Calculated properties

When an extra Mo atom in amorphous ZrO2 (charge 0, mean over cells' lowest sites) is calculated with PBEsol on r2SCAN geometries (remark: not checked against measurements; a learned potential made the glass; an electronic state is unsure; this method may prefer other sites), the solution energy (against bulk Mo) is 2.70 eV and the solution energy (against a free Mo atom) is -4.42 eV.
When zirconium-site calcium complexed with zirconium-site silicon in monoclinic zirconia (P2_1/c) (charge -1, spin 1/2, about C1 symmetry, nucleus: O with 1 O at 2.13 Å and 3 Zr at 2.18 to 2.26 Å, with the most spin) is calculated with DD-PBE0 on HSE06 geometries (remark: this charge is never the stable one), the isotropic ¹⁷O hyperfine coupling a is -66.7 MHz, the axial ¹⁷O hyperfine coupling b (A∥ = a + 2b) is -101 MHz, the quadrupole coupling eQVzz/h of ¹⁷O is -10.4 MHz and the net spin on the atom (in its Voronoi cell) is 0.644 electrons.
We ran r2SCAN on Mn substituting for Ni at the coincidence interface of NiAl(110) with N-terminated wurtzite AlN(000-1) (substituting on the most open Ni site, one solute atom per 0.93 nm², matched at 8:11 surface cells, rotated by 12.4°, AlN strained by 3.7% and -2.7%) (remark: not checked against measurements; an idealized interface, with no sites tried inside the AlN) and found that its segregation energy from a substitutional site in bulk NiAl (negative if bound) is -0.90 eV.
We ran PW6B95-D3(BJ)//ωB97X-D3(BJ) on the gas-phase reaction Mo(N(CH3)2)4 + cyclo[OSiH2OSiH2] → Mo(OSiH2OSiH2N(CH3)2)(N(CH3)2)3 (second reactant: a molecular model of a siloxane ring of two Si; surface modeled: silica) (remark: not checked against measurements) and found that its reaction enthalpy at 298 K is -129.3 kJ/mol.
When H interstitial close to the Si(001)/HfO2 interface (0.5 Å into the Si from interface 2, the lower (001) face of Si against HfO2, bonded to 1 O at charge +1, bonded to 2 Hf at charge -1, Fermi level at the VBM of Si, against H2 molecules) is calculated with HISS (remark: one site in one model; its depth differs with its charge; not checked against measurements), the formation energy (charge +1) is -0.93 eV and the formation energy (charge -1) is 1.20 eV.
When the removal of one surface atom as Nb(g) on I-covered Nb(110) at a coverage of 4.3 I atoms/nm², starting from the clean surface (cell area 0.92 nm²) is calculated with r2SCAN+rVV10 (remark: not checked against measurements; an upper bound), the removal energy (at the easiest site found, with any ligands taken from the surface) is 8.01 eV.
When the etch step (*O)3Si(CH3) + HCl(g) → (*O)2SiCl(CH3) + *OH (HCl breaking the Si-O back bond) on α-cristobalite SiO2(101) with 4.9 Si-CH3 per nm² (1.63 nm² cell) is calculated with HSE06-D3(BJ)//r2SCAN+rVV10 with a CCSD(T) cluster correction (remark: r2SCAN+rVV10 missed its lab check on barriers), the activation barrier (from the adsorbed state) is 1.76 eV, the transition-state energy (relative to the separated reactants) is 1.44 eV and the reverse barrier is 0.66 eV.
When the etch step (*Si)2SiCl2 + Cl2(g) → (*Si)SiCl3 + *SiCl (Cl2 breaking the Si-Si back bond; once the site has reacted with 1 HCl) on Si(100)-(2×1) slab fully H-capped at the dimers, one H per dimer atom (cell area 1.18 nm²) is calculated with RPBE//r2SCAN+rVV10 (remark: not checked against measurements), the adsorption energy before reaction (negative if bound) is 0.14 eV.
We ran HSE06 on Ti on Hf's site next to interstitial N in monoclinic HfO2 (P21/c) (net spin 0 μB at charge -1 and 1 μB at charge -2, in a metastable form at charge -2) (remark: one charge is never the lowest (negative U); one vibration describes it poorly; such barriers missed their lab check, and real ones can be far lower) and found that its classical capture barrier from the configuration-coordinate curves (electron capture at charge -1) is 0.11 eV and its Marcus capture barrier (electron capture at charge -1) is 0.05 eV.
When an extra H atom in amorphous Ta50Si20N30 (in one cell, at the highest saddle of the easiest endless path, with nearby atoms Si 1.74, Ta 1.89, Si 2.03 Å away) is calculated with r2SCAN (remark: a learned potential made the glass), the Bader charge of H is -0.59 e, the rough partial volume of H is 1.6 Å³ and the largest displacement of a host atom (one of Si) is 0.17 Å.
We ran r2SCAN on an In atom (bonded to 6 O; 3.62 Å from the defect) at interstitial H (charge +1; as a hydroxyl; nearest metals In at 2.7 Å, In at 2.7 Å, In at 2.9 Å, Zn at 3.1 Å and In at 3.1 Å) in amorphous In-Ga-Zn-O (In:Ga:Zn = 10:1:1) (remark: not checked against measurements; a learned potential made the glass; without the cell's charged background, about 0.2 eV higher per unit of positive charge; with the core hole its sign may differ) and found that its initial-state In 1s binding-energy shift (relative to its element's mean in the defect-free film) is -0.19 eV and its initial-state In 1s binding-energy shift (relative to the same atom without the defect) is 0.01 eV.
We ran r2SCAN on HSE06 geometries on aluminum-site gallium complexed with aluminum-site magnesium in wurtzite aluminum nitride (charge 0, spin 1/2, about Cs symmetry, nucleus: N with 3 Al at 1.84 to 1.88 Å and 1 Mg at 1.99 Å, 3.31 Å from the atom with the most spin, mean of 2 alike) and found that its net spin on the atom (in its Voronoi cell) is 0.051 electrons.
We ran optB88-vdW//rev-vdW-DF2 on the step HCl* → Cl* + H* on the Si-terminated NiSi2(111) surface with a Cl precoverage of 9.5 nm⁻² (A = 1.15 nm²) (remark: not checked against measurements; the surface itself rearranges) and found that its reaction energy (each species adsorbed separately) is -0.18 eV.
When the fourth intermediate in the aqueous cleavage of the Ge-O bond of GeF3-OSi(OH)3 (a cluster model of a silicate of Ge) by H3PO4 (3 further explicit waters, etchant at 1 mol/L, associative path; at this point: adduct) is calculated with ωB97M-V/SMD//B3LYP-D4, the Ge-O Wiberg bond order (bond to the leaving group) is 0.42, the intrinsic atomic orbital charge on the central Ge is 1.84 e and the intrinsic atomic orbital charge on the leaving O is -0.84 e.
When In on Zn's site next to interstitial H in wurtzite ZnO (P63mc) (net spin 1 μB at charge +1 and 0 μB at charge 0, in a metastable form at charge +1) is calculated with r2SCAN (remark: one charge is never the lowest (negative U); the pair isn't bound at some charges; such values missed their lab check), the relaxation energy (charge +1, from the geometry of charge 0) is 0.57 eV, the Huang Rhys factor (charge +1, from the geometry of charge 0) is 18, the effective phonon energy (charge +1, along the +1/0 configuration coordinate) is 24 meV, the relaxation energy (charge 0, from the geometry of charge +1) is 0.71 eV, the Huang Rhys factor (charge 0, from the geometry of charge +1) is 18 and the effective phonon energy (charge 0, along the +1/0 configuration coordinate) is 33 meV.
We ran r2SCAN ΔSCF on r2SCAN+rVV10 geometries on a Cl atom (bonded to Si of the surface) of reacted SiH2Cl2 (split into ClH2Si (on Ge) and Cl (on Si)) on bare Si0.5Ge0.5(100), with buckled dimers (p(2×2)) (coverage 0.82 per nm²) (remark: its lab check passed, but had no case like this; one random arrangement of the alloy; other products may be lower) and found that its core-level Cl 2p3/2 binding energy (from the vacuum level of the adsorbate-free surface, calibrated to one measured line) is 203.94 eV.
When the reaction O(surface) + 2 HF(g) → 2 F(surface) + H2O(g) on initially bare hexagonal La2O3(0001), after replacing 1.7 O per nm² by 2 F each (1.20 nm² cell) is calculated with HSE06//r2SCAN+rVV10 (remark: not checked against measurements), the mean reaction energy (from zero up to this coverage) is -2.50 eV and the mean reaction energy (from 0.8 per nm² up to this coverage) is -2.70 eV.
When an unsupported 1.06-nm-thick nanosheet with (110) faces, made of cubic OsAl (Pm-3m) (conduction along [001] at 300 K, 5 atomic planes thick) is calculated with RPBE on rescaled r2SCAN geometries (remark: not checked against measurements), the ballistic conductance per width is 15.1 G₀/nm, the ballistic conductance per cross-sectional area is 1.09 ×10¹⁵ S/m², the ratio to the bulk's ballistic conductance per area is 0.888 and the ratio to the bulk's conductivity (at the same constant relaxation time) is 0.658.
We ran r2SCAN+rVV10 on a single Ni adatom at an A step (with a square microfacet) of Al(111) (remark: the adatom is metastable, as it's lower once it enters or rearranges the surface) and found that its energy at the step's foot relative to the terrace is -1.268 eV.
We ran HSE06 on r2SCAN geometries on an O atom (bonded to 2 In and 2 Zn at 1.93 to 2.26 Å) in In-Zn-O in the amorphous phase (In:Zn at. ratio 5:1) (quenched sample no. 7, free of defects) (remark: such values missed their lab check; a learned potential made the glass) and found that its quadrupole coupling C_Q of ¹⁷O is -1.69 MHz.
When the reaction MoCp2Cl2* → MoCp2Cl* + Cl* on Mo(110) precovered with 3.4 C2H5 per nm² (A = 1.75 nm²) is calculated with rev-vdW-DF2 (remark: this method missed its lab check on clean surfaces' barriers; any barrier to entering the layer is left out), the energy of the transition state relative to the gas-phase reactant is -2.09 eV.
When an As-vacancy defect close to the Al2O3-on-InAs(001) interface (InAs termination: In) (InAs side of interface 1 (upper cation-terminated (001) face, against Al2O3), 2.0 Å deep, coordinated by 4 In) is calculated with HISS (remark: one site in one model; includes a wider rearrangement of the stack; the defect moves or rebonds away from this site; a charge may be bound only by the small cell; the same calculation in HSE06 missed its lab check), the effective correlation energy U (charge -1) is 0.55 eV.
When oxygen-site nitrogen complexed with a vacancy on the oxygen sublattice in tetragonal hafnium silicate (I4_1/amd) (charge-state-specific ground-state geometry) is calculated with r2SCAN (remark: not checked against measurements), the lowest principal value of the elastic dipole (positive if it expands the crystal) (charge +1, Fermi level at the valence band top) is -1.9 eV, the middle principal value of the elastic dipole (positive if it expands the crystal) (charge +1, Fermi level at the valence band top) is 1.1 eV and the highest principal value of the elastic dipole (positive if it expands the crystal) (charge +1, Fermi level at the valence band top) is 10.7 eV.
We ran HSE06-D3(BJ) on r2SCAN+rVV10 geometries on an individual Br atom on a defect-free, free-standing trigonal prismatic (1H) MoS2 monolayer (remark: r2SCAN+rVV10 missed the one such barrier measured; bonds of the sheet break open; new bonds form within the sheet; the top may be in a higher spin state; partly strain, at r2SCAN+rVV10's lattice constant) and found that its energy relative to the free atom (at the transition state for passing through) is 7.47 eV and its energy relative to ½ Br2 (at the transition state for passing through) is 8.62 eV.
We ran ωB97M-V//ωB97X-D3(BJ) on the gas-phase ligand-exchange reaction TaH(CH3)2Cl2 + BH3 → TaH2(CH3)Cl2 + BH2CH3 (remark: not checked against measurements) and found that its reaction enthalpy at 298 K is -8.0 kJ/mol, its Gibbs energy of reaction at 100 °C and 1 bar is -16.2 kJ/mol, its Gibbs energy of reaction at 200 °C and 1 bar is -18.3 kJ/mol, its Gibbs energy of reaction at 300 °C and 1 bar is -20.3 kJ/mol and its Gibbs energy of reaction at 400 °C and 1 bar is -22.3 kJ/mol.
When the ligand transfer F* + Al(CH3)2(OCH3) → OCH3* + AlF(CH3)2, which hands OCH3 to a top Zr atom (originally bonded to 6 F) on (100) surface of β-ZrF4 (cell area 1.54 nm²) is calculated with RPBE//r2SCAN+rVV10 (remark: not checked against measurements), the adsorption energy before reaction (negative if bound) is -1.05 eV, the reaction energy (from the separated reactants to the separated products) is -0.50 eV, the reaction energy (from the separated reactants to the adsorbed products, before desorption) is -0.82 eV and the desorption energy of the gaseous product is 0.32 eV.
We ran HSE06-D3(BJ)//r2SCAN+rVV10 on the etch step *OH + *OH → *O + H2O(g) (H2O forming from OH and a neighbouring OH; once the site has reacted with 2 HBr) on pristine rutile SnO2(110) (in-plane cell area of 1.29 nm²) (remark: not checked against measurements; includes a rearrangement after desorption; sensitive to the slab's thickness) and found that its desorption energy of the gaseous product is 0.76 eV.
We ran r2SCAN on r2SCAN+rVV10 geometries on the reaction Si-Si + HBr → Si-Br + H-Si of one molecule with one Si-Si bond in a-SiC:H with 42 at.% H (modeled as Si40C44H60) (one typical site, d(Si–Si) = 2.39 Å, attacked Si coordination 1 H + 2 C + 1 Si, leaving Si coordination 2 C + 2 Si, angles to the bond at the leaving atom 95°, 115°, 130°) (remark: barely checked against measurements; the glass is a bond-switching model; probably about 0.2 eV too low, to judge by coupled cluster on molecules; the highest of 2 saddles) and found that its transition-state energy (relative to the free gas and the empty glass) is 2.73 eV and its activation barrier (from the molecule's lowest state beside the bond) is 1.84 eV.
We ran r2SCAN ΔSCF on an O atom (neighbours Zn at 1.97 Å (which has 4 O), Zn at 2.01 Å (4 O), In at 2.09 Å (5 O), In at 2.24 Å (5 O); 2.53 Å from the defect) at an O vacancy with one H 2.4 Å away (charge -1; as H on metal; the missing O was bonded to 2 In and 2 Zn; the metals nearest to the vacant site are In at 1.8 Å, Zn at 2.2 Å, In at 2.4 Å, Zn at 2.4 Å and Zn at 3.5 Å) in In-Zn-O in the amorphous phase (In:Zn at. ratio 1:2) (remark: not checked against measurements; a learned potential made the glass; it may ionize in a larger cell; metals trap two of the electrons, and in HSE06 such forms are almost never as stable as charge +1; without the cell's charged background, about 0.2 eV higher per unit of positive charge) and found that its core-level O 1s binding-energy shift (relative to its element's mean in the defect-free film) is 0.29 eV.
We ran HSE06 on Cr on Al's site in Al7BN8 (Cm) (an ordered alloy, on the 4b site with 4 N neighbours at a mean 1.90 Å) (remark: less sure for a partly filled d or f shell; a charge may not be stable; the host's gap may be too narrow; this method missed its lab check) and found that its transition level above valence band (+3/+2) is 0.24 eV and its transition level below conduction band (+3/+2) is 4.81 eV.
We ran HSE06 on r2SCAN geometries on an O atom (bonded to 4 Zn; 3.19 Å from the defect) at an O vacancy holding two H (charge +2; as one H on metal and a hydroxyl; the missing O was bonded to 2 In and 2 Zn; nearest metals Zn at 1.9 Å, Zn at 1.9 Å, In at 2.6 Å, In at 2.9 Å and Zn at 3.3 Å) in In-Zn-O in the amorphous phase (In:Zn at. ratio 1:5) (remark: such values missed their lab check; a learned potential made the glass) and found that its quadrupole coupling C_Q of ¹⁷O is -1.03 MHz.
When the reaction Hf(NH3)Cp2* → Hf(NH3)(Cp)* + (Cp)* on Hf/N-terminated HfN(100) is calculated with rev-vdW-DF2 (remark: the barrier may be far too high, as the path may not begin at the reactant's lowest pose), the Hf-C distance in the transition state (breaking bond) is 3.20 Å, the magnitude of the transition state's imaginary frequency (rigid slab) is 74 cm-1, the net Bader charge on the adsorbate in the transition state is -0.68 e and the zero-point correction to the forward barrier is -0.05 eV.